Cl on Si's site in diamond cubic Si (Fd-3m) (charge +2, 1 unpaired electron) was studied in r2SCAN meta-GGA (remark: its structure depends on the supercell's size), where its Cl displacement from the ideal lattice site equals 0.30 angstrom.